Simulation summary

- Nb at the Σ5 (210)[001] symmetric tilt grain boundary in bcc Mo, one solute atom per 0.89 nm²: RPBE (remark: the same calculation in r2SCAN missed its lab check) minimum segregation energy over all sites, relative to a substitutional site in bulk Mo (negative if bound) -0.20 eV